DFT results

We ran r2SCAN+U on monoclinic ZnMn₂(PO₄)₂ (No. 15) and found that its mean net atomic charge of Zn from Bader analysis is 1.45 e, its mean net atomic charge of Mn from Bader analysis is 1.58 e, its mean net atomic charge of P from Bader analysis is 3.87 e and its mean net atomic charge of O from Bader analysis is -1.54 e.

When tetragonal Cu₂Ag₇ (No. 139) is calculated with r²SCAN, the mean net atomic charge of Cu from Bader analysis is 0.05 e and the mean net atomic charge of Ag from Bader analysis is -0.01 e.

When WMoCo (Fddd) is calculated with r²SCAN, the mean net atomic charge of W from Bader analysis is 0.34 e, the mean net atomic charge of Mo from Bader analysis is 0.46 e and the mean net atomic charge of Co from Bader analysis is -0.80 e.

We ran r²SCAN on rhombohedral NaMn₂Cr₃S₈ (No. 160) and found that its mean net atomic charge of Na from Bader analysis is 0.83 e, its mean net atomic charge of Mn from Bader analysis is 1.30 e, its mean net atomic charge of Cr from Bader analysis is 1.42 e and its mean net atomic charge of S from Bader analysis is -0.96 e.